KHClI [Pm, no. 6], Ba_K center, on 1 of 8 sublattice sites by AM05 (remark: doubtful: the moment doesn't fit the electron count, so bands are partly filled on this k-mesh) -> total magnetic moment per cell 0.750 μ_B, maximum atom-resolved spin moment 0.412 μ_B
ordered WS₁.₅Se₀.₅ [P1, no. 1], Te_S center (site 2 of 3), on 1 of 18 sublattice sites by HSE06+D3(BJ) -> calculated largest energy gap near the Fermi level 1.313 eV, calculated energy separation between the highest filled and lowest empty states 1.313 eV